KRh2P2 [No. 139] / phonons alone in r²SCAN, at 300 K / electron λ_mfp (300 K, r2SCAN) 12.6 nm
ScHf5N5 [No. 160] / phonons alone in r²SCAN, at 300 K / electron λ_mfp (300 K, r2SCAN) 5.1 nm
LaY3Se4 [No. 166] / phonons alone in r²SCAN, at 300 K / electron λ_mfp (300 K, r2SCAN) 3.8 nm
SrAg2Si2 [No. 139] / phonons alone in r²SCAN, at 300 K / electron λ_mfp (300 K, r2SCAN) 15.4 nm
Tc2Ge [No. 139] / phonons alone in r²SCAN, at 300 K / electron λ_mfp (300 K, r2SCAN) 5.7 nm
Ti10Si3As3 [P-62m] / phonons alone in r²SCAN, at 300 K / electron λ_mfp (300 K, r2SCAN) 3.0 nm
Zr2AlN MAX phase / phonons alone in r²SCAN, at 300 K / electron λ_mfp (300 K, r2SCAN) 7.0 nm
Zr3AlN [No. 63] / phonons alone in r²SCAN, at 300 K / electron λ_mfp (300 K, r2SCAN) 5.1 nm
Mg2Cu3Zn [No. 194] / phonons alone in r²SCAN, at 300 K / electron λ_mfp (300 K, r2SCAN) 14.3 nm
Zr2Ge [No. 140] / phonons alone in r²SCAN, at 300 K / electron λ_mfp (300 K, r2SCAN) 8.9 nm
Th2Ta3Si4 [P21/c] / phonons alone in r²SCAN, at 300 K / electron λ_mfp (300 K, r2SCAN) 5.6 nm
AlB2 [No. 191] / phonons alone in r²SCAN, at 300 K / electron λ_mfp (300 K, r2SCAN) 27.3 nm
Nb3Ga2 [P4/mbm] / phonons alone in r²SCAN, at 300 K / electron λ_mfp (300 K, r2SCAN) 10.2 nm
CaCuAl4 [No. 63] / phonons alone in r²SCAN, at 300 K / electron λ_mfp (300 K, r2SCAN) 12.5 nm
Mg3Pt12Sb [No. 123] / phonons alone in r²SCAN, at 300 K / electron λ_mfp (300 K, r2SCAN) 4.4 nm
Tm2Zn17 [No. 166] / phonons alone in r²SCAN, at 300 K / electron λ_mfp (300 K, r2SCAN) 11.7 nm
Ho3Ni6Ga2 [No. 229] / phonons alone in r²SCAN, at 300 K / electron λ_mfp (300 K, r2SCAN) 3.2 nm
CaCu2Al3 [No. 191] / phonons alone in r²SCAN, at 300 K / electron λ_mfp (300 K, r2SCAN) 17.9 nm
HgPb4 [No. 166] / phonons alone in r²SCAN, at 300 K / electron λ_mfp (300 K, r2SCAN) 3.0 nm
Zr5NbC6 [No. 12] / phonons alone in r²SCAN, at 300 K / electron λ_mfp (300 K, r2SCAN) 9.6 nm
Ca2Tl2N [P-3m1] / phonons alone in r²SCAN, at 300 K / electron λ_mfp (300 K, r2SCAN) 4.9 nm
Ti3VC4 [Cmmm] / phonons alone in r²SCAN, at 300 K / electron λ_mfp (300 K, r2SCAN) 5.5 nm
cubic TaC / phonons alone in r²SCAN, at 300 K / electron λ_mfp (300 K, r2SCAN) 3.7 nm
NiPdTe [No. 62] / phonons alone in r²SCAN, at 300 K / electron λ_mfp (300 K, r2SCAN) 6.6 nm